First-principles data

Q: What does r2SCAN give for Co3Ir (Pmmn)?
A: The volume is 11.8 Å³ per atom.

Task: estimate the r2SCAN+rVV10 result for Na2TlPuBr8 (P2/m).
Answer: volume 31.7 Å³ per atom